r2SCAN with HSE06 band edges predicts that Nb on Si's site in Zn2Si2AsP3 (C2) has a number of unpaired electrons per defect of charge +1 of 0.00, a number of unpaired electrons per defect of charge 0 of 1 and a number of unpaired electrons per defect of charge -1 of 2. r2SCAN with HSE06 band edges predicts that a Mn-on-Te substitution (Mn_{Te}) in TeO2 (Fdd2) has a number of unpaired electrons per defect of charge +3 of 0.00, a number of unpaired electrons per defect of charge +2 of 1, a number of unpaired electrons per defect of charge +1 of 2, a number of unpaired electrons per defect of charge 0 of 3, a number of unpaired electrons per defect of charge -1 of 4 and a number of unpaired electrons per defect of charge -2 of 5. r2SCAN with HSE06 band edges predicts that a N-on-O substitution (N_{O}) in NaPbB5O9 (P2_1/c) (reduced coordinates (0.43, 0.63, 0.73), position 4e) has a number of unpaired electrons per defect of charge +3 of 0.00, a number of unpaired electrons per defect of charge +2 of 1, a number of unpaired electrons per defect of charge +1 of 0.00, a number of unpaired electrons per defect of charge 0 of 1 and a number of unpaired electrons per defect of charge -1 of 0.00. r2SCAN with HSE06 band edges predicts that a Mg-on-Sc substitution (Mg_{Sc}) in zircon-type ScPO4 (remark: further charges may be stable) has a number of unpaired electrons per defect of charge 0 of 1 and a number of unpaired electrons per defect of charge -1 of 0.00. r2SCAN with HSE06 band edges predicts that an interstitial H atom (H_{i}) in sulvanite Cu3NbS4 (P-43m) has a number of unpaired electrons per defect of charge +1 of 0.00, a number of unpaired electrons per defect of charge 0 of 1 and a number of unpaired electrons per defect of charge -1 of 0.00. r2SCAN+rVV10 with HSE06 band edges predicts that Co on Hg's site in Hg2BeTe3 (Cmc21) has a number of unpaired electrons per defect of charge 0 of 3 and a number of unpaired electrons per defect of charge -1 of 2. r2SCAN with HSE06 band edges gives the O self-interstitial (O_{i}) in orthorhombic-I HfO2 a number of unpaired electrons per defect of charge +2 of 0.00, a number of unpaired electrons per defect of charge +1 of 1, a number of unpaired electrons per defect of charge 0 of 0.00 and a number of unpaired electrons per defect of charge -2 of 0.00. r2SCAN+rVV10 with HSE06 band edges predicts that a Ba-on-K substitution (Ba_{K}) in antifluorite K2PtCl6 (remark: further charges may be stable) has a number of unpaired electrons per defect of charge +1 of 0.00 and a number of unpaired electrons per defect of charge 0 of 1.